* ferroelectric lithium niobate, Y dopant on a Nb site: DD-RSH-CAM (remark: this charge state isn't settled) closest yttrium–oxygen distance, charge state 0 2.14 angstrom, displacement of Y from the lattice site in charge state 0 0.02 angstrom
* alpha-aluminum oxide, Zr–Zr defect pair (Zr<sub>Al</sub>–Zr<sub>Al</sub>), in its lowest form at each charge: HSE06 (remark: the spin is unsure; not checked against measurements) formation energy relative to the unstrained crystal at -1.5% hydrostatic volume strain, defect charge 0 565 meV, formation energy relative to the unstrained crystal at +1.5% hydrostatic volume strain, defect charge 0 -545 meV, formation enthalpy change of the defect in charge state 0 with -2% equibiaxial strain in the (001) plane 1464 meV, formation enthalpy change of the defect in charge state 0 with +2% equibiaxial strain in the (001) plane -1392 meV, formation energy at -1% strain under [100] uniaxial stress relative to the unstrained crystal, charge state 0, energetically most favourable orientation 250 meV, formation energy at +1% strain under [100] uniaxial stress relative to the unstrained crystal, charge state 0, energetically most favourable orientation -250 meV
* the gas-phase ligand exchange Rh(Me-amd)(CO)2 + AlCl3 → RhCl(CO)2 + Al(Me-amd)Cl2, Me-amd: N,N'-dimethylacetamidinate: ωB97X-D3(BJ) S(TS) − ΣS(isolated starting reactants) at 298 K and 1 bar for step 2 of 2 on the singlet path -201.9 J/(mol K), zero-point part of the activation enthalpy with respect to the separated reactants in step 2 of the 2-step singlet mechanism 8.2 kJ mol⁻¹
* OSG network (SiCOH) of composition Si<sub>32</sub>C<sub>16</sub>O<sub>48</sub>H<sub>32</sub> whose bridging units are 25% CH<sub>2</sub>, reaction Si-O + H2S → Si-SH + H-O of one molecule with one Si-O bond, mean over 3 typical bonds: rev-vdW-DF2 on r2SCAN+rVV10 geometries (remark: the same calculation in r2SCAN+rVV10 missed its lab check on reaction energies; the glass is a bond-switching model; at some sites the attacked bond doesn't fully break) E(product) − E(empty glass) − E(free molecule) 1.57 eV
* pristine iridium (111) substrate, C atom (bonded to 3 H and C; one of 8 alike) of intact adsorbed Ti(OiPr)4, coverage 0.63 per nm²: PBEsol ΔSCF on r2SCAN+rVV10 geometries (remark: not checked against measurements) core-level C 1s binding-energy shift (relative to C bonded to 3 H and C in gaseous Ti(OiPr)4, after adding the adsorbate-free surface's work function) 0.13 eV
* wurtzite BeO (P63mc), W migration by the interstitial mechanism, path: the lowest for long-range travel within one plane, charge +2: DD-r2SCAN (remark: a rival form or path lies close; the supercell may bias an open shell's anisotropy; not checked against measurements) strain derivative of the migration barrier for biaxial strain in the (001) plane (tensile positive) 96 meV/%, lowest (signed) strain coefficient of the migration energy among orientations, under uniaxial tension along [100] -21 meV/%, maximum strain derivative of the migration barrier over orientations, uniaxial stress along [100] (tensile strain positive) 107 meV/%
* hydroxylated hexagonal La2O3(0001), with 10.0 OH per nm², gain peak (mostly the O-H stretch of weakly hydrogen-bonded OH bonded to three La) in the infrared difference spectrum (after less before, reacting groups only, field normal to the surface, 20 cm-1 line width) of the step O-HfCl3* + H2O → O-HfCl2(OH)* + HCl (earlier: HfCl4 binds at O-H and loses Cl as HCl), 1.2 nm² cell: r2SCAN+rVV10 (remark: not checked against measurements; one of several forms of this termination; the product may have lower forms) increase in infrared intensity per cell (equivalent single line of the same height) 40 km/mol
* SiF<sub>3</sub>-NHBH<sub>2</sub> cluster model of SiBN at the third transition state of silicon–nitrogen bond scission by HF<sub>2</sub>⁻ in water, 3 further explicit waters, etchant at 1 mol/L, associative path; at this point: Si-O forms and Si-N breaks: B3LYP-D4/C-PCM distance between the central Si and the leaving N 2.373 angstrom, magnitude of the unstable-mode frequency 123 cm⁻¹